- lithium gold hydride LiAuH2 (R-3m, no. 166), (11-20) face, 11.0 Å thick film: HSE12 (remark: doubtful: the k-points may have missed a band edge, or a crossing of bands) calculated Eg 1.88 eV
- ytterbium boride YbB12 (Fm-3m, no. 225), (001) face, 11.2 Å thick film: r²SCAN+SOC WF 5.16 eV; vs lab value: YbB12 (phase not stated): work function 4.2 eV (compact sample, effective value at 1900 K, thermionic emission)
- BaPt2In (R-3m), (11-20) surface, 6.9 Å film: DFT (r2SCAN) mean distance to the closest neighbouring atom 2.797 angstrom, extent of the slab's atomic coordinates along the surface normal 4.852 angstrom, minimum atomic pair distance r_min 2.641 angstrom
- barium vanadium tin fluoride BaVSnF6 (P1, no. 1): DFT-PBEsol length of lattice vector a 4.959 angstrom, unit cell dimension b 5.468 angstrom, lattice constant c 5.617 angstrom